Simulation summary

LaSiGeTaO8 (space group I-4m2), biaxially strained by +1.5% in the (100) plane by GGA-PBEsol => atomic volume 12.6 Å³/atom
TiV2NbO8 (space group C2/m) by GGA-PBE (remark: without LO-TO splitting) => top zone-centre optical mode 713 cm^-1
51R-SiC (space group R3m), +1.6% biaxial strain in the (0001) plane by GGA-PBE => (0001) out-of-plane strain -0.293 %
TaWMo3As5 (space group P3m1) by PET-OMAD-S (machine-learned potential) => lowest optical phonon frequency at Γ (imaginary shown as negative) 70.30 cm^-1
TlFeW2O8 (space group P2/c) by r²SCAN => magnetic moment per atom 0.00 μB per atom
SbNbBi2F2 (space group P-6m2) by LDA => ΔHf -0.84 eV/atom
InGaZnO4 (space group R3m) by GGA-PBE (remark: doubtful) => hole effective mass (harmonic mean over directions) 0.995 m0
Ge3SiO8 (space group Immm), ε_[100] = -3.6%, uniaxial by LDA => atomic volume 8.7 Å³/atom
MgZnSi2O6 (space group R3) by GGA-PBEsol => me* 0.38 m0
CdZnNbVO7 (space group P1), biaxially strained by -2% in the (001) plane by GGA-PBE => d_max from Nb to its first coordination shell 1.943 Å, (001) out-of-plane strain 2.145 %
Pt2NiCd (space group C2/m), +1% biaxial strain in the (010) plane, other dimensions held by LDA => average distance from each atom to its closest neighbor 2.674 Å, shortest bond length from Pt to its first coordination sphere 2.647 Å, d_max from Pt to its first coordination shell 2.835 Å
PdPtNi2 (space group P2/m) by LDA => density of states within about 0.2 eV of the Fermi energy 1.675 states/eV per atom, mean Fermi velocity ⟨vF⟩ 2.484 10⁵ m/s, spin polarization near the Fermi level -70.71 %, maximum atom-resolved spin moment 0.862 μB